DFT results

Task: estimate the PBEsol on HSE06 geometries result for a pair made of a substitutional Mn impurity at the Ga site and a substitutional Sc impurity at the Ga site in wurtzite gallium mononitride (charge 0, spin 2, about Cs symmetry, nucleus: Mn with 4 N at 1.92 to 2.04 Å, part of the defect and with the most spin) (remark: transition-metal guests' couplings missed their lab check; the orbital term is left out, and may be large).
Answer: isotropic ⁵⁵Mn hyperfine coupling a -84.5 MHz and axial ⁵⁵Mn hyperfine coupling b (A∥ = a + 2b) 18.5 MHz